First-principles data

r2SCAN+rVV10 gives the reaction Cl* + H* → HCl(g) (recombinative desorption) at an adatom and the nearest rest atom (Si-Cl and Ge-H) on otherwise clean Si(111)2×2 with adatoms (1.54 nm² surface cell) (remark: not checked against measurements) a reaction energy (to the separated products) of 2.22 eV, a reaction energy (to the adsorbed products, before desorption) of 1.89 eV and a desorption energy of the gaseous product of 0.33 eV.